Within DFT-PBEsol, a neutral Se vacancy defect (VSe) in rhombohedral ordered Cd0.5Hg0.5S0.5Se0.5 (space group R3m) (28-atom host supercell, chemical potentials taken from the elemental phases) is found to have a formation enthalpy of 1.47 eV. Within DFT-PBE, O substituting for N (next to 1 Ge and 2 Si) in GeSi5N8 (space group I-4) (1 in 16) is found to have a substitution energy of -0.32 eV. Within PBE+D3(BJ), Te replacing Se (TeSe) (site 3 of 4) in orthorhombic NbMo3Se8 (space group Pmm2) (1 out of 16) is found to have a substitution energy of 0.61 eV. A neutral S vacancy defect (VS) (site 3 of 6) in trigonal TiSnTaS6 (space group P3m1) (36-atom host supercell, chemical potentials taken from the elemental phases) was studied in DFT-PBEsol (remark: doubtful: it includes the strain energy of another functional's geometry), where its formation enthalpy equals 3.23 eV. Within DFT-PBEsol, Nb replacing Ti (NbTi) (site 2 of 6) in monoclinic ordered Zr0.4Ti0.6 (space group Cm) (1 out of 18) is found to have a length of lattice vector a of 10.96 Å, a unit-cell parameter b of 3.091 Å, a c of 11.27 Å, a mean distance between the dopant and its 12 nearest neighbours of 2.990 Å and a per-atom volume change ΔV/V0 of 0.073 %. Mn2P2As3BrCl2 (space group Cm) was studied in vdW-DF-cx (remark: doubtful: it includes the strain energy of another functional's geometry), where its ΔEf equals -0.30 eV per atom. A neutral O vacancy defect (VO) (site 2 of 4) in monoclinic ordered Ba0.5Sr0.5TiO3 (space group Cm) (30-atom host supercell, chemical potentials taken from the elemental phases) was studied in DFT-PBEsol, where its formation enthalpy equals 5.27 eV. LaCoSi (space group P4/nmm) was studied in DFT (LDA), where its density of electronic states g(E) within roughly 0.2 eV on either side of the Fermi level equals 0.541 states/eV per atom, its spin polarization near the Fermi level equals 30.46 % and its highest spin moment of any atom equals 0.327 Bohr magnetons.